First-principles data

1. Pd$_{2}$SnSb [P$\bar{6}$m2]: r2SCAN total DOS at the Fermi energy calculated with SOC 0.36 per eV per atom
2. Hf$_{6}$PtSn$_{2}$ [P$\bar{6}$2m]: r2SCAN total DOS at the Fermi energy calculated with SOC 0.60 per eV per atom
3. La$_{3}$Ir$_{8}$Sn [R3m]: r2SCAN total DOS at the Fermi energy calculated with SOC 0.83 per eV per atom
4. Sc$_{5}$SnGe$_{2}$ [I4/mcm]: r2SCAN total DOS at the Fermi energy calculated with SOC 0.74 per eV per atom
5. HfZr4 [Imma]: r2SCAN total DOS at the Fermi energy calculated with SOC 1.05 per eV per atom, E$_{coh}$ (SOC) 5.64 eV per atom
6. Nb$_{4}$SnC$_{2}$Sb [P$\bar{6}$m2]: r2SCAN total DOS at the Fermi energy calculated with SOC 0.52 per eV per atom
7. La$_{12}$Al$_{5}$Sn [Immm]: r2SCAN total DOS at the Fermi energy calculated with SOC 0.86 per eV per atom
8. Sc$_{4}$Sb$_{3}$Se [Cmmm]: r2SCAN total DOS at the Fermi energy calculated with SOC 0.29 per eV per atom
9. Au$_{5}$Zn$_{3}$In [P6$_{3}$/mcm]: r2SCAN total DOS at the Fermi energy calculated with SOC 0.20 per eV per atom
10. La$_{3}$PtGe$_{3}$ [C2/m]: r2SCAN total DOS at the Fermi energy calculated with SOC 0.33 per eV per atom
11. HfAuB [Cmcm]: r2SCAN total DOS at the Fermi energy calculated with SOC 0.22 per eV per atom
12. Y2Au3Si [Pmm2]: r2SCAN total DOS at the Fermi energy calculated with SOC 0.39 per eV per atom
13. Ni$_{4}$Sb$_{3}$Se$_{5}$ [R3]: r2SCAN total DOS at the Fermi energy calculated with SOC 0.51 per eV per atom
14. Nb6PtIn [Pm-3]: r2SCAN total DOS at the Fermi energy calculated with SOC 1.45 per eV per atom
15. BiCuNiO$_{4}$ [Imma]: r2SCAN+U total DOS at the Fermi energy calculated with SOC 0.19 per eV per atom
16. BaAu$_{2}$Al$_{3}$ [C2/m]: r2SCAN total DOS at the Fermi energy calculated with SOC 0.35 per eV per atom
17. Sc$_{12}$Ni$_{6}$Te [Im$\bar{3}$]: r2SCAN total DOS at the Fermi energy calculated with SOC 0.74 per eV per atom
18. TiAgAuZn [F$\bar{4}$3m]: r2SCAN total DOS at the Fermi energy calculated with SOC 0.48 per eV per atom
19. AgAu$_{4}$Zn$_{7}$ [P$\bar{1}$]: r2SCAN total DOS at the Fermi energy calculated with SOC 0.22 per eV per atom
20. Y6IrAg5 [Cmmm]: r2SCAN total DOS at the Fermi energy calculated with SOC 0.63 per eV per atom
21. Y$_{4}$GaTe$_{3}$ [Cmmm]: r2SCAN+rVV10 total DOS at the Fermi energy calculated with SOC 0.32 per eV per atom
22. Cu$_{2}$AgAu [Cm]: r2SCAN total DOS at the Fermi energy calculated with SOC 0.29 per eV per atom
23. HfZrZn [Fmmm]: r2SCAN total DOS at the Fermi energy calculated with SOC 0.77 per eV per atom, E$_{coh}$ (SOC) 4.54 eV per atom
24. ordered Pt$_{3}$In$_{0.75}$Al$_{0.25}$ [P4/mmm]: r2SCAN total DOS at the Fermi energy calculated with SOC 0.70 per eV per atom
25. La6P5Te [C2/m]: r2SCAN+rVV10 total DOS at the Fermi energy calculated with SOC 0.21 per eV per atom
26. AuNb$_{2}$S$_{4}$ [P3m1]: r2SCAN+rVV10 total DOS at the Fermi energy calculated with SOC 0.38 per eV per atom
27. Ni$_{4}$PtCu$_{4}$ [I4/mmm]: r2SCAN total DOS at the Fermi energy calculated with SOC 0.84 per eV per atom, E$_{coh}$ (SOC) 4.32 eV per atom
28. Y$_{2}$IrAl$_{7}$Ge$_{4}$ [P$\bar{4}$2$_{1}$m]: r2SCAN total DOS at the Fermi energy calculated with SOC 0.18 per eV per atom
29. PtCu$_{4}$Au$_{4}$ [I4/mmm]: r2SCAN total DOS at the Fermi energy calculated with SOC 0.26 per eV per atom
30. In8Bi3 [C2/m]: r2SCAN+rVV10 total DOS at the Fermi energy calculated with SOC 0.47 per eV per atom
31. CoTaTe$_{4}$ [Pmn2$_{1}$]: r2SCAN+rVV10 total DOS at the Fermi energy calculated with SOC 0.13 per eV per atom
32. La$_{2}$Ta$_{3}$Si$_{4}$ [P2$_{1}$/c]: r2SCAN total DOS at the Fermi energy calculated with SOC 0.47 per eV per atom, E$_{coh}$ (SOC) 6.06 eV per atom